DFT results

formula & space group & system & method & N(E) within ~0.4 eV of EF [states/eV per atom] & maximum site-projected spin moment [μB] & maximum on-site orbital magnetic moment (absolute value) [μB] \\
\hline
Ta3Nb2CrC6 & P3m1, no. 156 & -4.5% uniaxial strain parallel to [1-100] & PBEsol+SOC & 0.407 & 1.538 & 0.003 \\